Formula & Case & Functional & Remark & Result \\
\hline
hydroxylated anatase TiO2(001) surface (4.7 terminal OH/nm²) & O atom (in C2F3O2; bonded to C; accepting an H bond from O) of the adsorbed product of the step OH* + CF3COOH → O2CCF3* + H2O, coverage 0.78 per nm² & r2SCAN ΔSCF on r2SCAN+rVV10 geometries & its lab check passed, but had no case like this; the real surface's full reconstruction is left out; the product may have lower forms & O 1s binding energy (referenced to the vacuum level of the adsorbate-free surface, calibrated to one measured line) 537.61 eV; ΔE_B(O 1s) relative to the substrate line 1.95 eV; ΔBE_initial(O 1s) vs. substrate peak 0.26 eV; core-hole screening contribution to the O 1s BE shift relative to the substrate signal 1.69 eV \\
monoclinic (P21/c) ZrO2 with La on 6.25% of the cation sites and compensating vacancies on 1.56% of the O sites & clamped to the polar phase's (001) plane at -3% biaxial strain, in its own lowest orientation, one quasi-random Zr30La2O63 cell & r2SCAN+rVV10 & - & volume/cation 34.06 Å^3; average in-plane normal stress, (σ_1 + σ_2)/2, tension positive -12.7 GPa \\
amorphous Si2N2O with surface coverages of 1.7 nm⁻² for NH2, 3.4 nm⁻² for OH and 3.4 nm⁻² for NH & reaction Ru(tmm)(CO)3 → Ru(tmm)(CO)2* + CO (Ru(tmm)(CO)3 = tricarbonyl(trimethylenemethane)ruthenium) at a full inhibitor layer of (dimethylamino)trimethylsilane (bound by SiMe3(NMe2) + H* → SiC3H9* + C2H7N; 2.5 per nm²), 1.18 nm² cell & r2SCAN+rVV10 & not checked against measurements; a spectator ligand has slipped on or left its metal; its edge-sharing tetrahedra may be unusually reactive; one patch of a glass that a learned potential made; the slab has a lower form & ΔE, separated reactants → adsorbed products 2.14 eV; reaction energy between isolated reactants and isolated products 2.27 eV \\
gas-phase reaction Zr(MeCp)2Me(OMe) + H2O → Zr(MeCp)Me(OH)(OMe) + MeCpH & - & PBE0-D3(BJ) & not checked against measurements & reaction enthalpy change, ΔH_rxn (298 K) 25.8 kJ/mol; reaction entropy ΔS_r (298 K, 1 bar) 63 J/(mol K) \\
gaseous SnCl3 & - & PBE0-D3(BJ) & - & dipole moment μ 1.97 D; orbital energy of the HOMO -7.72 eV; theoretical HOMO-LUMO energy gap 2.65 eV; ZPE 8.3 kJ/mol; S°_298 348 J/(mol K); strongest IR band position (harmonic) 366 cm^-1 \\
Ru(0001)-p(2×2)-O (θ = 1/4, hcp sites) & Si atom (bonded to 3 H and N, and to Ru of the surface) of intact adsorbed SiH3(NiPr2), coverage 0.99 per nm² & r2SCAN+rVV10 & at best metastable, as a reacted form is lower & Si-H bond length (min) 1.48 Å; Si-H bond length (max) 1.61 Å; bonded Si–N distance 1.70 Å; distance from adsorbate Si to the bonded surface Ru atom 2.95 Å; z − z(top heavy atom of the adsorbate-free surface) 1.7 Å \\
Ge(100)-(2×1), with one OH and one H on each dimer, and every OH on the same side of the row & band of the rock of CH2 bonded to C and N (mixed with the rock of CH3 bonded to C; the lower in wavenumber of 2 such; 2 modes per cell) at the reacting site after the step O-H* + Hf(NEtMe)4 → O-Hf(NEtMe)3* + HNEtMe, 1.3 nm² cell & r2SCAN+rVV10 & the product may have lower forms & intensity-weighted centroid of the harmonic frequencies 796 cm^-1; harmonic frequency with H replaced by D 588 cm^-1 \\
H2/Cu(111) & - & optB88-vdW//rev-vdW-DF2 & the same calculation in rev-vdW-DF2 missed its lab check & E_ad (negative = bound) -0.05 eV \\